GdFeNi4(010) slab (Cmmm, #65) / DFT-r2SCAN / specific surface energy: 2.06 J m⁻²
Ho5Tl3(112) slab (I4/mcm, #140) / DFT-r2SCAN / specific surface energy: 1.05 J m⁻²
BaAg2SnS4 (I222), (011) surface / DFT-r2SCAN / specific surface energy: 0.42 J m⁻²
NaAg7Cr8Hf8S32(110) slab (Fmm2, #42) / DFT-r2SCAN / specific surface energy: 0.62 J m⁻²
Sc4AgAlSi4 (P4/m), (211) surface / DFT-r2SCAN / specific surface energy: 1.42 J m⁻²
barium uranate(IV) (Pnma, #62), (010) face / r2SCAN+rVV10 (remark: may be polar) / specific surface energy: 0.90 J m⁻²
NiSnP(100) slab (Pbca, #61), no spin / DFT-r2SCAN / specific surface energy: 1.04 J m⁻²
cadmium arsenate(120) slab (P21/c, #14) / r2SCAN+rVV10 / specific surface energy: 0.77 J m⁻²
Y3Sn4(113) slab (Cmcm, #63) / DFT-r2SCAN / specific surface energy: 0.86 J m⁻²
D019 PuGa3(10-10) slab / DFT-r2SCAN / specific surface energy: 1.16 J m⁻²
ZrRuAs(21-31) slab (P-62m, #189) / DFT-r2SCAN / specific surface energy: 1.75 J m⁻²
MnGa7Si8O28 (P1), (11-1) surface / DFT-r2SCAN / specific surface energy: 1.19 J m⁻²